First-principles data

Si(nPr)Cl3 adsorbed on hydroxylated α-Al2O3(0001), with 15.3 bridging OH per nm², undissociated, 0.73 molecules/nm² by r²SCAN+rVV10 => shortest donor-H-to-acceptor distance in O-H···Cl hydrogen bonds from the surface 2.52 Å, largest Δd(Si-Cl) on adsorption 0.013 Å
an O vacancy near the interface of amorphous HfO2 on monolayer WSe2, 2.0 Å into the amorphous HfO2 from interface 1, total charge 0, reaction: the O vacancy + H2 → 2 H on its cations by HSE06+D3(BJ) (remark: one path at one site in one model; the H2 is bound to the site; a doubtful saddle; no saddle lies above both ends; not checked against measurements) => ΔE$_{TS}$ vs. neutral site + H$_{2}$(g) -0.19 eV